Computed values

Calculations on interstitial hydrogen near the interface between amorphous HfO2 and monolayer WS2 (charge-dependent bonding (+1: 1 Hf + 1 O, -1: 2 Hf), 4.3 Å within a-HfO2 from interface 1) with TASK (remark: one site in one model; a metastable level in HSE06; its depth differs with its charge; the same calculation in HSE06 missed its lab check) yield a 0/-1 transition energy above the valence-band top of single-layer WS2 of 0.24 eV.